At the r²SCAN level, V₃ZnC₂ (P6₃/mmc, hexagonal) shows a Fermi velocity (RMS average) of 2.41 10⁵ m/s, a plasma frequency along the a axis of 2.84 eV, an ωp (E ∥ b) of 2.84 eV and a c-axis plasma energy ħω_p of 1.80 eV.